Calculated properties

[r2SCAN+D3(BJ)] Au₃SbSeTe₃ (R3m, No. 160): atomic volume = 25.8 Å³/atom
[PBEsol] GaZn₂SrSi (I4mm, No. 107): atomic volume = 18.9 Å³/atom
[LDA] AuCuBa₂ (P6₃/mmc, No. 194): atomic volume = 34.4 Å³/atom
[r2SCAN+D3(BJ)] SnVS4 (R3m): atomic volume = 20.0 Å³/atom
[PET-MAD-S 1.6 (machine-learned potential)] KCsSb₂STe₂Se (P1, No. 1): atomic volume = 40.1 Å³/atom
[vdW-DF-cx] ZnHg₂Se₂Te (I4̄m2, No. 119): atomic volume = 28.3 Å³/atom
[PET-OMat-S (machine-learned potential)] NiCaGeSi₂ (I4mm, No. 107): atomic volume = 17.0 Å³/atom
[rVV10] PbCa₂Cl₆ (C2/m, No. 12): atomic volume = 27.2 Å³/atom
[GFN1-xTB (tight binding)] Sn2GeSi5 (P3m1): atomic volume = 24.7 Å³/atom
[AM05] NiRh₂Hf (P4/mmm, No. 123): atomic volume = 13.9 Å³/atom
[PBEsol] GaHg₃Sr (I4mm, No. 107), +1.5% uniaxial strain along [100]: atomic volume = 24.7 Å³/atom
[LAK] IrGe2 (Fm-3m): atomic volume = 17.7 Å³/atom
[MACE-MPA-0 (machine-learned potential)] CoLa (Cmcm, No. 63): atomic volume = 22.4 Å³/atom
[SevenNet-l3i5 (machine-learned potential)] BiLuO₄ (C2/c, No. 15): atomic volume = 13.0 Å³/atom
[r²SCAN] IrRuMo₄W₂ (Pmmm, No. 47): atomic volume = 15.3 Å³/atom
[SOGGA11] HgCd₃S₃Te (Cm, No. 8): atomic volume = 30.5 Å³/atom